First-principles data

Within r²SCAN+rVV10+SOC, Mg2SnPbS2Se2 (space group Cm) (+1% uniaxial strain along [001]) is found to have an average volume per atom of 22.9 Å^3/atom.
CdZn$_3$Se$_3$Te (space group R3m) was studied in DFT-PBEsol, where its calculated minimum direct band gap equals 0.762 eV.